| Compound | Case | Theory | Remark | Result |
|---|---|---|---|---|
| hydroxylated monoclinic HfO2(-111), with 2.3 terminal OH and 2.3 bridging OH per nm² | N atom (in C6H17HfN3; bonded to 2 C and Hf, and to Hf of the surface; N-C 1.38 to 1.47 Å, N-Hf 2.25 Å, N-surface Hf 2.39 Å) of the adsorbed product of the step O-Hf(NMe2)3* + O → O-Hf(NMe2)2(NMeCH2)* + OH (earlier: Hf(NMe2)4 binds at O-H and loses NMe2 as HNMe2), coverage 0.76 per nm² | PBEsol ΔSCF on r2SCAN+rVV10 geometries | its lab check passed, but had no case like this; the product may have lower forms | N 1s core ionization energy (relative to the vacuum level of the surface with no adsorbate, calibrated using one experimental peak) 403.77 eV |
| β-Si3N4(0001) with 6.0 NH2 and 6.0 NH per nm² | N atom (in H5N2Si; bonded to 2 H and N) of the adsorbed product of the step N-SiH2Cl* + N2H4 → N-SiH2(NHNH2)* + HCl (earlier: SiH2Cl2 binds at N-H and loses Cl as HCl), coverage 0.67 per nm² | r2SCAN ΔSCF on r2SCAN+rVV10 geometries | its lab check passed, but had no case like this; the product may have lower forms | N 1s core ionization energy (relative to the vacuum level of the surface with no adsorbate, calibrated using one experimental peak) 404.16 eV; N 1s BE shift from the substrate signal 3.74 eV; initial-state contribution to the N 1s core-level shift relative to the substrate peak 2.25 eV; relaxation contribution to the N 1s chemical shift with respect to the substrate peak 1.49 eV |